| crystal | symmetry | case | functional | remark | result |
|---|---|---|---|---|---|
| hafnium dioxide (HfO2) | Pca21, no. 29 | native hafnium interstitial (Hf(i)) | r2SCAN with HSE06 band edges | further charges may be stable | unpaired electrons (charge +4) 0.00; unpaired electrons (charge +3) 1; unpaired electrons (charge +1) 1; unpaired electrons (charge 0) 0.00 |
| TiAl3-type Pd3In | I4/mmm, no. 139 | (101)-oriented surface, top layer half a plane of Pd, then Pd and In | r2SCAN meta-GGA | - | tensile surface stress averaged over directions 1.2 N/m |